Crystal  Space group  Case  experiment  Theory  Remark  Result
YMnAs2  P4/nmm  -  -  DFT (PBE)  -  lattice constant a 3.860 Å; lattice constant c 9.969 Å; density 6.566 g/cm³; mean distance to the nearest neighbour 2.652 Å; shortest distance between two atoms 2.452 Å
Mn2AlB2 MAB phase  -  Mo_Mn defect, 1 in 10  -  DFT (PBE)  doubtful: it includes the strain energy of another functional's geometry  substitution energy 0.5 eV
(100)-oriented Ga5P4As surface  Imm2  3.9 Å film  -  HSE06@PBE  -  ionization energy 6.0 eV
Na3As-type Li3P  -  Cd_Li defect (9-fold site), under +2% of biaxial strain in the (0001) plane, 1 in 54  -  WC  doubtful  net spin moment of the cell 0.000 μB; largest spin moment on one atom 0.000 μB
(001)-oriented R-MnO2 surface  -  7.0 Å film  -  PET-OMat-S (machine-learned potential)  not the ground state  surface energy 0.7 J/m²
NbSe2  P63/mmc  sheet, 2 layers  -  LDA (VWN)  -  density of states within about 0.2 eV of the Fermi level 0.897 states/eV per atom
In2GaAlO6  P-6m2  Hg_Al defect, 1 in 4  -  DFT (LDA)  doubtful: it includes the strain energy of another functional's geometry  substitution energy 8.4 eV
(010)-oriented KNa2Cl3 surface  Immm  14.8 Å film  -  hybrid DFT (HSE06)  -  calculated smallest direct gap 6.242 eV
(001)-oriented Y5Ru2 surface  C2/c  7.1 Å film  -  DFT (PBE)  -  density of states within about 0.2 eV of the Fermi level 0.827 states/eV per atom
YAuCu4  F-43m  -  -  DFT (PBEsol)  -  density of states within about 0.4 eV of the Fermi level 0.496 states/eV per atom
(111)-oriented Au surface  -  21.2 Å film  Au (Fm-3m): mean surface energy = 1.4 J/m² (solid-vapor)  EAM (force field)  -  surface energy 1.2 J/m²
CdHgSeTe  R3m  (11-20) surface, 8.9 Å film  -  PBE+D3  -  electron affinity 4.1 eV
(100)-oriented Ga3PAsSb surface  Imm2  10.1 Å film  -  DFT (LDA)  -  surface energy 0.8 J/m²
(100)-oriented NbAs surface  I41md  6.9 Å film  -  DFT (PBEsol)  -  work function 4.6 eV
AgAl5  C2/m  -  -  r²SCAN+rVV10  -  density of states within about 0.2 eV of the Fermi level 0.337 states/eV per atom
Cd4Te3Se  P-43m  -  -  HSEsol  doubtful: it includes the strain energy of another functional's geometry  energy of mixing from CdTe and CdSe in the F-43m structure 11.14 meV/atom
(100)-oriented LaSbO4 surface  Pbcn  8.1 Å film  -  DFT (PBEsol)  -  ionization energy 6.7 eV
(11-20)-oriented TiTaNbC3 surface  P3m1  6.2 Å film  -  PET-MAD-S 1.6 (machine-learned potential)  -  surface energy 3.6 J/m²
ZrSnS2Se2  -  sheet  -  DFT (PBE)  doubtful  work function 5.9 eV
In2AlP3  P3m1  neutral v_Al defect, 24-atom cell, from the pure elements  -  vdW-DF-C09  doubtful  formation energy 4.5 eV
(010)-oriented InGaAl2Sb4 surface  Cm  4.4 Å film  -  LAK  doubtful: it includes the strain energy of another functional's geometry  surface energy 0.4 J/m²
In2TeSe  P3m1  -  -  PET-MAD-S 1.6+D3(BJ) (machine-learned potential)  -  formation energy -0.5 eV per atom
Ga2Se3  P6122  (0001) surface, 9.6 Å film  -  DFT (PBEsol)  -  ionization energy 5.8 eV
Si  -  neutral H_i defect, 32-atom cell, from the pure elements  -  DFT (PBEsol)  -  formation energy 1.4 eV
α-cristobalite SiO2  -  neutral v_Si defect, 24-atom cell  undoped SiO2 (phase not stated): band gap = 8.8 eV  PBE0@PBE  -  calculated widest gap near the Fermi level 3.792 eV; calculated gap between filled and empty levels 2.506 eV; net spin moment of the cell 4 μB; largest spin moment on one atom 0.561 μB
Nowotny–Juza LiZnAs  -  -  -  PET-OMAD-S (machine-learned potential)  -  volume 17 Å³ per atom
Sn3Ge8Si3  Cm  -  -  DFT (PBE)  -  density of states within about 0.4 eV of the Fermi level 0.083 states/eV per atom
(010)-oriented LaAu surface  Cmcm  5.7 Å film  -  DFT (PBEsol)  -  mean distance to the nearest neighbour 3.035 Å; distance between the film's outermost nuclei 3.056 Å; shortest distance between two atoms 2.960 Å
BiAlS3  P3m1  -  -  MACE-MPA-0+D3(BJ) (machine-learned potential)  -  formation energy -0.7 eV per atom
Ba3NBi  P63/mmc  -  -  DFT (PBE)  -  highest zone-centre vibration of the computed cell 421.9 cm⁻¹
InSb  -  (110) film, about 9 Å thick, with As for the outermost Sb  -  DFT (PBEsol)  -  ionization energy 4.7 eV
2H-WSe2  P63/mmc  Nb_W defect, 1 in 8  -  PBE+D3(BJ)  -  substitution energy -0.8 eV